First-principles data

crystal & symmetry & system & method & electric field gradient V$_{zz}$ at the Bi site [10²¹ V/m²] & EFG asymmetry parameter η at Bi & quadrupolar coupling constant C$_{Q}$ of ²⁰⁹Bi [MHz] & highest ²⁰⁹Bi NQR frequency [MHz] \\
\hline
Bi6IrO12 & R-3 & element: Bi & r²SCAN & -25.54 & 0.86 & 260.6 & 40.7 \\